PdCuAsO [P4/nmm]; MACE-MPA-0 (machine-learned potential); E$_{form}$: -0.3 eV per atom
Cd$_{4}$SnGeO$_{8}$ [C2/m]; r2SCAN+D3(BJ); theoretical min. direct gap: 0.861 eV